Ga$_{2}$AlPSb$_{2}$ in P3m1
functional: PET-OMat-S (machine-learned potential)
polycrystalline shear modulus in the Voigt-Reuss-Hill approximation: 30.28 GPa
Young's modulus (Voigt–Reuss–Hill average): 76.03 GPa
second-order elastic constant C$_{11}$: 95.49 GPa
second-order elastic constant C$_{12}$: 32.15 GPa
second-order elastic constant C$_{13}$: 24.93 GPa
second-order elastic constant C$_{33}$: 111.8 GPa

AuAg in Pmmn
functional: PET-OMAD-S (machine-learned potential)
polycrystalline shear modulus in the Voigt-Reuss-Hill approximation: 36.07 GPa
Young's modulus (Voigt–Reuss–Hill average): 99.59 GPa
Voigt-Reuss-Hill Poisson ratio ν$_{VRH}$: 0.381
longitudinal sound velocity v$_{l}$ (polycrystalline): 3.520 km s⁻¹
polycrystalline transverse sound velocity: 1.546 km s⁻¹
Θ$_{D}$ (elastic): 203.0 K